At the DFT (PBEsol) level, Br$_{\mathrm{I}}$ (5-fold site) in K$_2$PtI$_6$ (potassium iodoplatinate) [P4/mnc] (1 in 24) shows a lattice constant a of 7.372 Å, a lattice constant c of 11.84 Å, a mean distance from the doped site to its nearest neighbour of 2.523 Å and a change in volume per atom of -0.533 %.

At the DFT (r2SCAN) level, ordered In$_{0.6}$Ga$_{0.4}$As [C2] shows a lattice constant a of 13.21 Å, a lattice constant b of 5.935 Å and a lattice constant c of 9.347 Å.